First-principles data

| formula | symmetry | case | functional | remark | result |
|---|---|---|---|---|---|
| Na2CdO2 | I4/mmm | - | PET-OMat-S (machine-learned potential) | - | elastic stiffness c11 65.51 GPa; elastic stiffness c12 19.75 GPa; elastic stiffness c13 20.46 GPa; elastic stiffness c33 160.2 GPa; elastic stiffness c44 -2.06 GPa |
| ClLuO4Sb2 | P4/mmm, tetragonal | - | LDA | - | computed E_g 0.82 eV |
| Mg2Pt3Si | R-3m | on the lattice of Mg2Ni3Si | r²SCAN | - | mean nearest-neighbour distance 2.448 angstrom; avg. NN distance at the Pt site (12 neighbors) 2.602 angstrom |
| AgGaS3Zn | Cm, monoclinic | - | r²SCAN | without LO-TO splitting | highest Γ-point phonon frequency 387 1/cm |
| alpha-magnesium hydride | P42/mnm, tetragonal | pressure: 4.5 GPa | r²SCAN | - | dilatation ΔV/V -7.188 % |
| MgCd3HgS5 | R3m | - | PBEsol | - | directional harmonic mean hole mass ⟨1/m_h*⟩⁻¹ 0.276 m₀; shear modulus (VRH average) 17.27 GPa; polycrystalline Young's modulus (Hill) 47.29 GPa; elastic stiffness c11 89.58 GPa; elastic stiffness c12 48.91 GPa |
| AlGaIn3N8Sc3 | P2/m, monoclinic | - | PBEsol | - | computed E_g 1.44 eV |
| BaGa5 | P6/mmm | - | PBEsol | - | E_f -0.31 eV atom⁻¹ |